Simulation summary

Compound; Space group; System; Functional; Remark; Result
gallium antimonide; F-43m; Ga-site B at the 90° Sb-core Shockley partial, Burgers vector 1/6⟨112⟩, line along ⟨110⟩, glide plane (111), core structure: glide set, with the double-period reconstruction, one defect per 17.3 Å of line; dielectric-dependent r²SCAN hybrid on r²SCAN geometries; "the same calculation in r2SCAN missed its lab check in Si; an electronic state is unsure"; E_b to the dislocation (q = 0, E_b > 0 attractive) 0.35 eV
the reaction Ni(CH2CHCH2)(Cp)* → Ni(cyclo[CCHCHCHCH])(CH2CHCH2)* + H* on Al-terminated Ni2Al3(10-11); -; -; harmonic transition-state theory on r²SCAN+rVV10//rev-vdW-DF2; "the same calculation in rev-vdW-DF2 missed its lab check on barriers; the path may rise further; only an estimate, as no saddle converged"; "log10 of the forward rate constant in s⁻¹ at 200 °C 11.5; log10 of the forward rate constant in s⁻¹ at 300 °C 11.6; log10 of the forward rate constant in s⁻¹ at 400 °C 11.7; log10 of the reaction probability per gas-surface collision at 300 °C 0.0"
nickel; -; migration of the Zn(Ni)–V(Ni) pair, path: the lowest for long-range travel; RPBE; this method missed its lab check; "energy barrier to migration with the cell volume changed hydrostatically by -1.5% 1.140 eV; energy barrier to migration with the cell volume changed hydrostatically by +1.5% 1.077 eV; activation energy for migration in the most favorable orientation, (111) biaxial strain of -2% 1.148 eV; activation energy for migration in the most favorable orientation, (111) biaxial strain of +2% 1.049 eV; diffusion barrier for the most favourable orientation under uniaxial [100] loading, strain -1% 1.074 eV; diffusion barrier for the most favourable orientation under uniaxial [100] loading, strain +1% 1.040 eV"
beta-gallium oxide; -; (Ti(Ga) + Hᵢ) complex, charge +1, spin 1/2, on the Ga site with 6 O at a mean 2.00 Å, about C1 symmetry, nucleus: Ga with 6 O at 1.93 to 2.09 Å, 3.04 Å from the atom with the most spin; PBEsol on HSE06 geometries; the isotropic part lacks core polarization; "A_iso(⁶⁹Ga) 303 MHz; Ga-69 dipolar hyperfine constant A_dip (A∥ = A_iso + 2A_dip) 1.43 MHz"
α-Al₂O₃(1-102) hydroxylated to 4.1 terminal OH and 4.1 bridging OH per nm²; -; etch step *Al + *OH + HCl(g) + H2O(g) → *Al-Cl + H2O(g) + H2O(g) (HCl turning OH into H2O, with H2O as the proton's relay), 1.22 nm² surface cell; r²SCAN+rVV10; the path is probably at a poor site; length of the newly formed Al–Cl bond in the product 2.24 angstrom
BN; F-43m; Si on B's site next to a vacancy of B, charge -2, Cs symmetry, atom: the defect's Si, with 4 N as neighbours; PBEsol at r²SCAN's lattice; -; highest single-atom vibrational wavenumber with all other atoms frozen 773 1/cm
germanium; -; Te(Ge) defect, ground-state configuration in each charge state; DD-r²SCAN; -; "Ω_rel for q = +2 with E_F at the valence-band maximum 18.7 Å3; relaxation volume for q = +2, E_F at the CBM 34.2 Å3; gradient of formation energy against tensile biaxial strain, (001) plane, charge +2, p-type limit (E_F at VBM) -112 meV/%; linear coefficient of E_f(ε) for uniaxial stress in the [110] direction, ε > 0 in tension, charge state +2, ε_F at the VBM -55 meV/%"
substrate-free (100) slab of 6 cation planes cut from body-centered tetragonal GaN (space group P42/mnm); -; indexed with a = 5.5 Å, b = 5.5 Å, c = 3.2 Å, (2×1) slab, each surface with 4 adsorbed H₂O per 35 Å²; one-shot HSE06 on r²SCAN+rVV10 orbitals and geometries; "not checked against measurements; sensitive to the arrangement of H; the k-mesh can miss a band edge"; electron affinity from the bulk CBM, averaged over both surfaces 1.81 eV
AlTa₂C; P6₃/mmc; Pd(C) defect; r²SCAN; -; "magnetic moment on the Pd atom 0 μB; trace of the relaxation volume tensor 22.4 Å3; closest Pd-Ta contact 2.31 angstrom"
otherwise clean GaN(10-10) surface; -; reaction H* + H* → H2(g) (recombinative desorption) at two bonded surface atoms (B-H and N-H), 1.32 nm² surface cell; r²SCAN+rVV10; not checked against measurements; "overall reaction energy, products separated 0.78 eV; reaction energy to the adsorbed products, before desorption 0.69 eV; desorption energy of the volatile product 0.09 eV"
the gas-phase protolysis TaI5 + PH3 → Ta(PH2)I4 + HI; -; -; ωB97M-V//ωB97X-D3(BJ); -; "Eckart κ(T) for the highest transition state at T = 100 °C 1; Eckart κ(T) for the highest transition state at T = 200 °C 1; Eckart κ(T) for the highest transition state at T = 300 °C 1; Eckart κ(T) for the highest transition state at T = 400 °C 1"
amorphous In-Ga-Zn oxide (In:Ga:Zn = 1:3:6); -; "11 O atoms (those within 4 Å of the defect) at an O vacancy (charge 0; the missing O was bonded to 1 Ga and 3 Zn; nearest metals Zn at 1.5 Å, Ga at 1.6 Å, Zn at 2.0 Å, Zn at 2.7 Å and Zn at 3.5 Å)"; r²SCAN; "not checked against measurements; a learned potential made the glass"; average initial-state O 1s core-level binding energy shift relative to the same atoms in the defect-free structure -0.06 eV
o-hafnium oxide; Pca2₁; (Sc(Hf) + Hᵢ) complex, ground-state configuration in each charge state; r²SCAN; not checked against measurements; "relaxation volume of the defect with charge 0 1.7 Å3; formation energy sensitivity to equibiaxial tensile strain in the (001) plane for the defect with charge 0, ∂E_form/∂ε -17 meV/%; slope of defect formation energy vs. axial tensile strain, uniaxial stress in the [100] direction, q = 0 -5 meV/%"
bare MgO(100); -; etch step CF4(g) → CF3 (on 1 Mg and 1 O) + F (on 1 Mg), with the surface's Mg-O parted (CF4 breaking its C-F bond), 1.41 nm² cell; transition-state theory on r²SCAN+rVV10; "not checked against measurements; a lower path may exist"; "log10 of the reaction rate per free site in s⁻¹ from the gas phase at 1 Torr and 25 °C -31.1; log10 of the reaction rate per free site in s⁻¹ from the gas phase at 1 Torr and 250 °C -17.0; log10 of the reaction rate per free site in s⁻¹ from the gas phase at 1 Torr and 600 °C -9.3; base-10 logarithm of the first-order rate constant in s⁻¹ for reaction of the adsorbed reactant at 25 °C -24.8; base-10 logarithm of the first-order rate constant in s⁻¹ for reaction of the adsorbed reactant at 250 °C -9.1; base-10 logarithm of the first-order rate constant in s⁻¹ for reaction of the adsorbed reactant at 600 °C -0.7"
gallium arsenide; -; (As(Ga) + B(Ga)) complex, charge 0, Cs symmetry, local vibrational mode: the 2nd highest of 3; RPBE at r²SCAN's lattice; -; harmonic vibrational frequency (64-site supercell, single k-point) 538 1/cm
indium phosphide; -; In(P) defect, charge +3, spin 1/2, about Cs symmetry, nucleus: In with 4 P at 2.54 to 2.58 Å, 6.51 Å from the atom with the most spin, mean of 2 alike; HSE06; "this charge is never the stable one; the isotropic part lacks core polarization"; "isotropic part of the ¹¹⁵In hyperfine interaction 18.4 MHz; axial hyperfine parameter b for indium-115 (with A∥ = a + 2b) 2.49 MHz"
an N vacancy near the interface of Si3N4 on GaN(1-100); -; 1.3 Å into the amorphous Si3N4 from interface 2, at a site bonded to 3 Si, Fermi level at the VBM of GaN, against N2 molecules; r²SCAN; "one site in one model; not converged with the cell's size; not checked against measurements"; "formation energy (q = +1) 0.02 eV; formation energy (q = -1) 6.32 eV"
first transition state in the aqueous cleavage of the Ge-Ge bond of Ge(GeH3)(OH)2-GeH3 (a cluster model of germanium) by HF2⁻; -; "6 further explicit waters, etchant at 1 mol/L, associative path; at this point: Ge-F forms and 2 H transfers"; ωB97M-V/SMD//B3LYP-D4; -; "Wiberg bond order (WBO) of the germanium–germanium bond to the leaving group 0.94; IAO charge on the central Ge atom 0.91 e; IAO-derived partial atomic charge on the Ge being displaced 0.28 e; Ge-F Wiberg bond order (forming bond) 0.10"
amorphous InGaZnO_x (In/Ga/Zn molar ratio 3/1/1); -; "O atom (bonded to 2 In and 1 Zn; 2.61 Å from the defect) at an O vacancy holding two H (charge 0; as two H on metals; the missing O was bonded to 2 In and 1 Ga; nearest metals In at 1.8 Å, Ga at 2.0 Å, In at 2.9 Å, Zn at 3.1 Å and In at 3.3 Å)"; r²SCAN; "such values missed their lab check; a learned potential made the glass; includes a lasting rearrangement of the glass"; "electric quadrupole coupling constant C_Q of the O-17 nucleus 3.40 MHz; η_Q 0.89"
clean rhodium (111) surface; -; "reaction ZnEt* → Zn* + Et* (further dissociation; following ZnEt2 → ZnEt* + Et*; the grafted Zn is bonded to three Rh of the surface), 0.99 nm² surface cell"; r²SCAN+rVV10; r2SCAN+rVV10's magnetism here may be an artefact; "ZPE correction to the barrier -0.03 eV; ZPE(final state) − ZPE(initial state) -0.03 eV"
wurtzite ZnO(10-10) bearing 11.9 F per nm² after fluorination; -; "Cl atom (in ClH2Si; bonded to Si) of reacted SiH2Cl2 (split into ClFH2Si (with F from the slab, with no bond to the surface) and Cl (on Zn)), θ = 0.75 nm⁻²"; PBEsol ΔSCF on r²SCAN+rVV10 geometries; "not checked against measurements; the surface is metastable, as it has a lower form; other products may be lower"; ΔBE(Cl 2p3/2) vs. Cl bonded to Si in SiH₂Cl₂(g) -0.33 eV
4H-silicon carbide; P6₃mc; (Cl(C) + Si(C)) complex, 4H polytype, charge +2, Cs symmetry, local vibrational mode: the highest of 2, in a phonon gap; HSE06 at r²SCAN's lattice; its lab check passed, but had no case like this; harmonic vibrational frequency 698 1/cm
aqueous conversion of [Co(C6H18N4)(H2O)2]²⁺ (octahedral, quartet, ligand bound by 4 amine N) to [Co(C6H18N4)(H2O)]²⁺ (trigonal bipyramidal, quartet, ligand bound by 4 amine N); -; "balanced by liquid water; ligand, in any protonation state: triethylenetetramine"; ωB97M-V/SMD//B3LYP-D4 with no outer waters; not checked against measurements; ΔG°(25 °C) 4.0 kJ mol⁻¹
bare Ti(0001); -; ordered monolayer of the phosphonic acid C4H11O3P (R-PO(OH)2 → RPO3H* + ½ H2, R = butyl), 3.85 molecules per nm², 2 per cell; rev-vdW-DF2; "this kind of calculation missed its lab check; r2SCAN+rVV10's magnetism here may be an artefact; such tilts were far too large; without spin, though the layer may be magnetic"; average tilt of the tails away from the perpendicular to the surface 35 deg
amorphous SiO2 between TiN(001) electrodes with 1.7 more O per nm²; -; "O atom (bonded to 1 Si at 1.62 Å and 1 Ti at 1.88 Å with an angle of 95°; bonded to the added Ti; 4.0 Å into the amorphous SiO2 from the electrode's outer plane) at Ti on Si's site (2.1 Å into the amorphous SiO2 from the electrode's outer plane) in a stack"; r²SCAN ΔSCF; "atoms' shifts narrowly missed their lab check; one small model of the interface; the oxide's binding energies are probably too high"; O 1s XPS peak position in binding energy (E_F = 0, calibrated to one measured peak) 530.51 eV
rock-salt MgO:Ga,Li with 2 Ga_Mg and 2 Li_Mg in 16 formula units; -; lowest-energy arrangement identified, zero stress, space group P4/mmm; r²SCAN+rVV10; not checked against measurements; O character of the VBM 0.97
Si substituting for Al at the coincidence interface of Al-terminated θ-CuAl2(001) with Ta-terminated WC-type TaN(0001); -; one solute atom per 1.08 nm², matched at 3:15 surface cells, rotated by 15°, TaN strained by 0.1% and -3.7%; r²SCAN; "not checked against measurements; an idealized interface, with no sites tried inside the TaN"; energy change on moving the solute from a substitutional site in bulk CuAl₂ to the most stable segregation site -0.49 eV
the reaction WOF4* → WF4* + O* on Si-terminated tetragonal WSi2(112) precovered with 14.5 Si per nm²; -; 1.24 nm² cell; harmonic transition-state theory on optB88-vdW//rev-vdW-DF2; "the same calculation in rev-vdW-DF2 missed its lab check on clean surfaces' barriers; an adsorbed state may be short-lived; the search may have missed a lower arrangement of the layer; only an estimate, as no saddle converged; may be too fast, as any rise to the separated fragments isn't counted"; "log10 of the forward rate constant in s⁻¹ at 200 °C 7.0; log10 of the forward rate constant in s⁻¹ at 300 °C 7.9; log10 of the forward rate constant in s⁻¹ at 400 °C 8.5"
bare Ir(111) slab; -; "surface Ir atom (bonded to 9 Ir, and to Cl of the adsorbate; 0.1 Å above the adsorbate-free surface's top heavy atom; one of 4 alike) beside intact adsorbed WCl6, θ = 0.98 nm⁻²"; PBEsol ΔSCF on r²SCAN+rVV10 geometries; "its lab check passed, but had no case like this; at best metastable, as a reacted form is lower"; "Ir 4f7/2 core-level binding energy (CLBE, Fermi-level reference, aligned to one measured peak) 60.61 eV; Ir 4f7/2 relative binding energy (substrate line set to zero) -0.19 eV"
SrTiO₃ with an amorphous structure; -; reaction Sr-O + NH3 → Sr-NH2 + H-O of one molecule with one Sr-O bond, at one 2.54 Å bond chosen for a low-lying TS, where the attacked Sr has 6 O neighbors and the leaving O has 1 Ti and 3 Sr, at 98°, 109° and 133° to the bond; r²SCAN on r²SCAN+rVV10 geometries; "the same calculation in r2SCAN+rVV10 missed its lab check on reaction energies; a learned potential made the glass; other bonds change too; the search is unsure in glasses with a metal; the attacked bond doesn't fully break"; reaction energy ΔE referenced to the isolated molecule and the bare glass, negative if favorable 0.41 eV
hydroxylated α-cristobalite SiO₂(101) (single silanols, 4.9 OH/nm²); -; reaction O-H* + In(acac)3 → O-In(acac)2* + Hacac (first ligand exchange), 1.63 nm² supercell; rev-vdW-DF2//r²SCAN+rVV10; not checked against measurements; "adsorption energy E_ads of the reactant (negative = exothermic) -1.40 eV; overall reaction energy ΔE (isolated reactants → isolated products) -0.55 eV; reaction energy ΔE at the best site sampled, with reactants and products at infinite separation -0.81 eV; ΔE_rxn from separated reactants to products still adsorbed on the surface -1.31 eV; energy of desorption of the volatile reaction product 0.75 eV"
amorphous Ga-Zn-O with Ga:Zn = 2:1; -; "Ga atom (neighbours O at 1.88, 1.90, 1.98 and 2.01 Å; H at 1.65 Å; nearest metal Ga at 2.95 Å; 1.65 Å from the defect) at an O vacancy holding two H (charge +2; as one H on metal and a hydroxyl; the missing O was bonded to 2 Ga and 1 Zn; nearest metals Zn at 1.7 Å, Ga at 1.8 Å, Ga at 3.1 Å, Ga at 3.3 Å and Ga at 3.3 Å)"; LAK ΔSCF on r²SCAN geometries; "not checked against measurements; a learned potential made the glass; includes a lasting rearrangement of the glass; without the cell's charged background, about 0.2 eV higher per unit of positive charge"; Ga 2p BE shift vs. mean Ga BE of the defect-free film 0.05 eV